Ca3PdAl3Ge2 [P-62m] / DFT (LDA) (remark: doubtful) / electronic density of states near the Fermi level (within about 0.2 eV) 0.395 states/eV per atom
L12 Rh3Ta / PET-OMAD-S (machine-learned potential) / min. optical phonon freq. at Γ (imag. as negative) 132.7 cm-1
HfTaAg [P4/nmm] / BLYP / electronic density of states near the Fermi level (within about 0.2 eV) 0.850 states/eV per atom
BeZn3S2Se2 [Pm] / DFT (PBEsol) / formation enthalpy -0.75 eV/atom
HgPb3Se2Te2 [R3m] / OFR2 / theoretical electronic band gap 0.32 eV
scandium monogermanide [Cmcm], under +4.5% shear between [001] and [100] / hybrid DFT (HSE06) / electronic density of states near the Fermi level (within about 0.2 eV) 0.391 states/eV per atom / average vF 5.808 10⁵ m/s / total energy per atom referenced to zero strain 12.77 meV per atom / shear stress σs 4.800 GPa
AcCsSe2 [P63/mmc], biaxial ε∥ = -0.8%, (11-20) plane / PBE0 / theoretical direct gap Eg,dir 4.158 eV
TaW3 [P4/mmm] / DFT (r2SCAN) (remark: without LO-TO splitting) / highest Γ-point phonon frequency 218 cm-1
Ti3AuN [Pm-3m], +1% biaxial strain in the (001) plane / r2SCAN+D3(BJ)-ATM / net magnetic moment μ 0.21 Bohr magnetons per atom
SnZnCuBa [R3m] / hybrid DFT (HSE06) / mean atomic volume 26.4 Å^3/atom
PtK2C2 [P-3m1] / DFT (r2SCAN) / formation enthalpy -0.23 eV/atom
Mg2NaKSi4O10F2 [C2/m], under uniaxial strain of -4.5% in the [100] direction / HSEsol / theoretical direct gap Eg,dir 7.159 eV